| crystal | symmetry | case | theory | remark | result | observed |
|---|---|---|---|---|---|---|
| tetragonal PbLi<sub>2</sub>NP | #123 | on the lattice of Li2PbNAs | RPBE | - | DOS near E<sub>F</sub> (about ±0.2 eV) 0.668 states/eV per atom; polycrystalline shear modulus in the Voigt-Reuss-Hill approximation 25.80 GPa; Young's modulus E in the Hill approximation 64.70 GPa; C11 87.88 GPa; C12 20.81 GPa; C13 19.92 GPa | - |
| PbVN2 | R-3m | - | WC | doubtful | DOS near E<sub>F</sub> (about ±0.2 eV) 0.329 states/eV per atom | - |
| cubic selenium (Se) | #221 | - | PBE | - | DOS near E<sub>F</sub> (about ±0.2 eV) 0.481 states/eV per atom; ⟨v<sub>F</sub>⟩ 16.19 10⁵ m/s | - |
| trigonal diniobium carbide (Nb<sub>2</sub>C) | #164 | +0.5% biaxial strain in the (0001) plane | r2SCAN | - | DOS near E<sub>F</sub> (about ±0.2 eV) 0.339 states/eV per atom; E<sub>strain</sub> 1.119 meV atom⁻¹; ⟨σ<sub>∥</sub>⟩ (tension positive) 2.519 GPa | - |
| rhombohedral ZnSiAsSb | #160 | +0.5% biaxial strain in the (0001) plane | PBE | - | DOS near E<sub>F</sub> (about ±0.2 eV) 0.333 states/eV per atom; ⟨v<sub>F</sub>⟩ 4.284 10⁵ m/s; E<sub>strain</sub> 0.316 meV atom⁻¹; ⟨σ<sub>∥</sub>⟩ (tension positive) 0.529 GPa | - |
| rock-salt titanium nitride | - | - | r2SCAN | - | DOS near E<sub>F</sub> (about ±0.2 eV) 0.409 states/eV per atom; ⟨v<sub>F</sub>⟩ 7.304 10⁵ m/s; polycrystalline shear modulus in the Voigt-Reuss-Hill approximation 200.3 GPa; Young's modulus E in the Hill approximation 490.5 GPa; C11 614.9 GPa; C12 137.4 GPa | shear modulus = 173 GPa (Brillouin scattering), Young's modulus = 450 GPa (298 K), C11 = 625 GPa (cubic), C12 = 165 GPa (cubic) |
| cubic GaMn<sub>3</sub> | #225 | +3% uniaxial strain along [110] | PBEsol | - | DOS near E<sub>F</sub> (about ±0.2 eV) 0.893 states/eV per atom; ⟨v<sub>F</sub>⟩ 1.716 10⁵ m/s; largest atomic spin magnetic moment 2.546 μB; E<sub>strain</sub> 1.138 meV atom⁻¹; uniaxial stress (+ tensile, − compressive) 3.951 GPa | unstrained GaMn3 (D0_22, I4/mmm): ordered moment = 3.29 μB (for Mn, 2b site, total magnitude, tilted 21 deg from c-axis, neutron diffraction) |
| monoclinic NiPtGeSi | #6 | - | PBEsol | - | DOS near E<sub>F</sub> (about ±0.2 eV) 0.365 states/eV per atom | - |
| rhombohedral GaHgTe<sub>2</sub> | #166 | on the lattice of InGaTe2 | PBEsol | doubtful | DOS near E<sub>F</sub> (about ±0.2 eV) 0.250 states/eV per atom | - |
| tetragonal NbMoN<sub>2</sub> | #141 | - | r2SCAN | - | DOS near E<sub>F</sub> (about ±0.2 eV) 0.573 states/eV per atom | - |
| trigonal Sn<sub>2</sub>CuAu | #164 | -1.5% biaxial strain in the (10-10) plane | PBEsol | - | DOS near E<sub>F</sub> (about ±0.2 eV) 0.316 states/eV per atom; ⟨v<sub>F</sub>⟩ 11.39 10⁵ m/s; E<sub>strain</sub> 3.201 meV atom⁻¹; ⟨σ<sub>∥</sub>⟩ (tension positive) -1.746 GPa | - |
| cubic VMg<sub>4</sub>N<sub>4</sub> | #215 | -1.2% biaxial strain in the (001) plane | PBE | - | DOS near E<sub>F</sub> (about ±0.2 eV) 0.316 states/eV per atom; spin polarization ratio near the Fermi energy 99.84 %; largest atomic spin magnetic moment 0.803 μB | - |